- AgCd2AlSe4 (Pmn21), temperature: 300, carriers: holes, doping: 19: DFT-r2SCAN mobility of holes at 300 K by AMSET along the second-best axis 9 cm²/(V s), share of polar phonons in the pure crystal's scattering of holes at 300 K 94 %, rate at which polar phonons scatter holes in the pure crystal at 300 K 107.3 per ps, mobility with 10¹⁹ holes per cm³ at 300 K by AMSET 16 cm²/(V s), conductivity with 10¹⁹ holes per cm³ at 300 K by AMSET 26 S/cm, peak power factor with holes at 300 K by AMSET along the best axis 9.9 μW/(cm K²)
- Sn2O3 (R-3, no. 148), temperature: 300, carriers: holes, doping: 19: DFT-r2SCAN mobility of holes at 300 K by AMSET along the second-best axis 33 cm²/(V s), share of polar phonons in the pure crystal's scattering of holes at 300 K 95 %, rate at which polar phonons scatter holes in the pure crystal at 300 K 50.3 per ps, mobility with 10¹⁹ holes per cm³ at 300 K by AMSET 30 cm²/(V s), conductivity with 10¹⁹ holes per cm³ at 300 K by AMSET 49 S/cm, peak power factor with holes at 300 K by AMSET along the best axis 5.8 μW/(cm K²)
- CdAlSbTe (R3m, no. 160), temperature: 300, carriers: holes, doping: 19: DFT-r2SCAN mobility of holes at 300 K by AMSET along the second-best axis 201 cm²/(V s), share of polar phonons in the pure crystal's scattering of holes at 300 K 95 %, rate at which polar phonons scatter holes in the pure crystal at 300 K 29.8 per ps, mobility with 10¹⁹ holes per cm³ at 300 K by AMSET 124 cm²/(V s), conductivity with 10¹⁹ holes per cm³ at 300 K by AMSET 199 S/cm, peak power factor with holes at 300 K by AMSET along the best axis 18.8 μW/(cm K²)